DFT results

## LaPtGe2Si (I4mm)
HISS results
lowest zone-center optical phonon frequency (negative if imaginary): 94.23 1/cm

## orthorhombic Ba<sub>3</sub>O<sub>7</sub>Sn<sub>2</sub> (No. 65)
rigid-ion Morse (force field) results
lowest zone-center optical phonon frequency (negative if imaginary): 34.11 1/cm

## TiNbSi2As2 (P4mm)
HSE06 results
lowest zone-center optical phonon frequency (negative if imaginary): 117.2 1/cm

## rhombohedral CuIn<sub>12</sub>Nb<sub>8</sub>Ni<sub>3</sub> (No. 166)
PET-OMat-S (machine-learned potential) results
lowest zone-center optical phonon frequency (negative if imaginary): -52.45 1/cm

## CO2 (Pbcn), at 1.5 GPa
vdW-DF3-opt2 results
lowest zone-center optical phonon frequency (negative if imaginary): -34.02 1/cm

## triclinic C<sub>14</sub>H<sub>30</sub>Cl<sub>2</sub>N<sub>4</sub>O<sub>8</sub> (No. 1)
rVV10 results
lowest zone-center optical phonon frequency (negative if imaginary): 22.82 1/cm

## ScAgIn2 (Fm-3m)
PBEsol results
lowest zone-center optical phonon frequency (negative if imaginary): 89.02 1/cm

## rhombohedral CIn<sub>2</sub>Zr<sub>2</sub> (No. 166)
PET-OMAD-S (machine-learned potential) results
lowest zone-center optical phonon frequency (negative if imaginary): 45.87 1/cm

## orthorhombic Mg<sub>4</sub>Pt<sub>2</sub>SrY (No. 38)
PBEsol results
lowest zone-center optical phonon frequency (negative if imaginary): 56.06 1/cm

## trigonal Ga<sub>3</sub>N<sub>7</sub>PSc<sub>5</sub> (No. 156)
SevenNet-0 (machine-learned potential) results
lowest zone-center optical phonon frequency (negative if imaginary): 40.73 1/cm

## rhombohedral In<sub>3</sub>La<sub>4</sub>Mg (No. 166)
PBEsol results
lowest zone-center optical phonon frequency (negative if imaginary): 54.62 1/cm

## TaPt4Se8Te2 (P3m1)
r²SCAN+D3(BJ) results
lowest zone-center optical phonon frequency (negative if imaginary): 14.38 1/cm

## orthorhombic AsB<sub>3</sub>P<sub>2</sub> (No. 25)
PET-OMat-S (machine-learned potential) results
lowest zone-center optical phonon frequency (negative if imaginary): 145.5 1/cm

## cubic CdNi<sub>2</sub>Sc (No. 225)
LDA results
lowest zone-center optical phonon frequency (negative if imaginary): 164.3 1/cm

## tetragonal Cu<sub>3</sub>HfRhTi (No. 99)
SevenNet-l3i5 (machine-learned potential) results
lowest zone-center optical phonon frequency (negative if imaginary): 86.71 1/cm

## monoclinic Ba<sub>2</sub>NbO<sub>6</sub>Tl (No. 12)
MACE-MPA-0 (machine-learned potential) results
lowest zone-center optical phonon frequency (negative if imaginary): 40.42 1/cm

## GdNiPb2 (P4/nmm)
PET-OMat-S (machine-learned potential) results
lowest zone-center optical phonon frequency (negative if imaginary): -26.93 1/cm

## rhombohedral ordered Hg<sub>0.5</sub>Mg<sub>0.5</sub>Te (No. 160)
r2SCAN results
lowest zone-center optical phonon frequency (negative if imaginary): 27.93 1/cm

## orthorhombic C<sub>3</sub>H<sub>20</sub>N<sub>4</sub>O<sub>10</sub> (No. 42), at 2 GPa
rVV10 results
lowest zone-center optical phonon frequency (negative if imaginary): 64.36 1/cm

## tetragonal Al<sub>4</sub>La<sub>2</sub>Li<sub>3</sub>Mg (No. 115)
PBEsol results
lowest zone-center optical phonon frequency (negative if imaginary): 71.69 1/cm

## tetragonal AlAs<sub>3</sub>Ga<sub>2</sub> (No. 119), +2.4% biaxial strain in (001), no Poisson relaxation
r2SCAN results
lowest zone-center optical phonon frequency (negative if imaginary): 83.39 1/cm

## HgCd2SSe2 (Cm)
PET-OMat-S+D3(BJ) (machine-learned potential) results
lowest zone-center optical phonon frequency (negative if imaginary): 25.26 1/cm

## tetragonal Ge<sub>4</sub>TiYZr<sub>4</sub> (No. 83)
PBEsol results
lowest zone-center optical phonon frequency (negative if imaginary): 112.9 1/cm

## hexagonal C<sub>2</sub>InOTi<sub>4</sub> (No. 187)
MACE-MPA-0 (machine-learned potential) results
lowest zone-center optical phonon frequency (negative if imaginary): 67.24 1/cm

## monoclinic Cd<sub>4</sub>Mg<sub>2</sub>SSe<sub>4</sub>Te (No. 8)
PET-OMat-S (machine-learned potential) results
lowest zone-center optical phonon frequency (negative if imaginary): 37.91 1/cm

## orthorhombic Ag<sub>8</sub>TaZr (No. 65)
MACE-MPA-0 (machine-learned potential) results
lowest zone-center optical phonon frequency (negative if imaginary): 56.83 1/cm

## LuInCr2O8 (P-3m1)
SevenNet-l3i5 (machine-learned potential) results
lowest zone-center optical phonon frequency (negative if imaginary): -50.03 1/cm

## Li2ZrBr6 (P-31m)
rev-vdW-DF2 results
lowest zone-center optical phonon frequency (negative if imaginary): 63.39 1/cm

## tetragonal FePt<sub>9</sub>Ti<sub>2</sub> (No. 123)
EAM (force field) results
remark: not the ground state
lowest zone-center optical phonon frequency (negative if imaginary): 52.12 1/cm

## orthorhombic Ca<sub>2</sub>LiPt<sub>2</sub> (No. 71)
PET-OMat-S (machine-learned potential) results
lowest zone-center optical phonon frequency (negative if imaginary): 88.68 1/cm

## MnCoHfSi2 (I-4m2)
r2SCAN results
lowest zone-center optical phonon frequency (negative if imaginary): 115.2 1/cm

## triclinic C<sub>12</sub>H<sub>14</sub>N<sub>4</sub>O<sub>6</sub>Zn (No. 2)
rVV10 results
lowest zone-center optical phonon frequency (negative if imaginary): 34.95 1/cm